Simulation summary

GeIn2Te4 (R-3m), two-dimensional crystal, 2 ML by LDA → density of states within about 0.2 eV of the Fermi level 0.270 states/eV per atom
AuCu2Sn3(110) surface (C2/m), 4.1 Å thick by LDA → density of states within about 0.2 eV of the Fermi level 0.476 states/eV per atom
SnCdTe2 (R-3m) by optB86b-vdW → density of states within about 0.2 eV of the Fermi level 0.259 states/eV per atom, mean Fermi velocity 5.774 10⁵ m/s
PdNiGeSi(010) surface (P21/m), 6.9 Å thick by GGA-PBE → density of states within about 0.2 eV of the Fermi level 0.479 states/eV per atom
CoCuAl (F-43m) by LDA → density of states within about 0.2 eV of the Fermi level 0.843 states/eV per atom, mean Fermi velocity 2.983 10⁵ m/s, largest spin moment on one atom 0.000 μB
CaF2-type cobalt disilicide(311) surface, 9.6 Å thick by RPBE → density of states within about 0.2 eV of the Fermi level 0.517 states/eV per atom
rutile tungsten dioxide(100) surface (P42/mnm), 12.5 Å thick by GGA-PBEsol → density of states within about 0.2 eV of the Fermi level 0.304 states/eV per atom
Mg2MnB6 (C2/m) by GGA-PBEsol → density of states within about 0.2 eV of the Fermi level 0.329 states/eV per atom, spin polarisation near the Fermi level 1.46 %, largest spin moment on one atom 2.330 μB
TiGeSi(100) surface (Fdd2), 7.3 Å thick by GGA-PBE → density of states within about 0.2 eV of the Fermi level 0.791 states/eV per atom
PdCoO2 delafossite(10-10) surface, 5.8 Å thick by PW91 → density of states within about 0.2 eV of the Fermi level 0.756 states/eV per atom
sodium thallide (NaTl) (Pm-3m), (110) facet, 8.1 Å thick by PBE+D3(BJ) → density of states within about 0.2 eV of the Fermi level 0.629 states/eV per atom
FeNiB2 (Amm2), (010) surface, 8.6 Å film by GGA-PBEsol → density of states within about 0.2 eV of the Fermi level 0.567 states/eV per atom, spin polarisation near the Fermi level -23.15 %, largest spin moment on one atom 1.866 μB